Cs3PtO2 (Pnnm) | HSE06 | theoretical smallest valence-to-conduction band separation at the same k-point: 1.64 eV
NaPuMoO4(SeO4) (I-4) | r2SCAN+U | energy above the ground-state hull: 31 meV per atom | density: 5.99 g/cm³